DFT results

Calculations on orthorhombic Ti2Fe2Zn [Immm] with r²SCAN yield a normalized volume derivative of the magnetic moment, (V/M)(dM/dV) of 2.44 and a bulk modulus −V(∂P/∂V) of 111 GPa. Calculations on tetragonal MnPd5P [P4/mmm] with r²SCAN yield a normalized volume derivative of the magnetic moment, (V/M)(dM/dV) of 0.19 and a bulk modulus −V(∂P/∂V) of 170 GPa. Calculations on rhombohedral Mn4Co8Al3Ge [R-3m] with r²SCAN yield a normalized volume derivative of the magnetic moment, (V/M)(dM/dV) of 0.56 and a bulk modulus −V(∂P/∂V) of 199 GPa. With r²SCAN, we obtain for Co3Ir5 [Cmmm] a normalized volume derivative of the magnetic moment, (V/M)(dM/dV) of 1.31 and a bulk modulus −V(∂P/∂V) of 279 GPa. Calculations on Ti5Te8 [C2/m] with r2SCAN+rVV10 yield a normalized volume derivative of the magnetic moment, (V/M)(dM/dV) of 2.41 and a bulk modulus −V(∂P/∂V) of 51.1 GPa. With r²SCAN, we obtain for tetragonal NiPt6Sn [P4/mmm] a normalized volume derivative of the magnetic moment, (V/M)(dM/dV) of 1.06 and a bulk modulus −V(∂P/∂V) of 225 GPa. Calculations on trigonal PdF3 (palladium trifluoride) [P321] with r²SCAN yield a normalized volume derivative of the magnetic moment, (V/M)(dM/dV) of -1.70 and a bulk modulus −V(∂P/∂V) of 16.0 GPa. With r²SCAN, we obtain for V6CoAu [Pm-3] a normalized volume derivative of the magnetic moment, (V/M)(dM/dV) of 8.47 and a bulk modulus −V(∂P/∂V) of 177 GPa.